DFT results

According to r²SCAN+rVV10, delafossite copper indium oxide has a magnetization M of 0.00 μB/atom.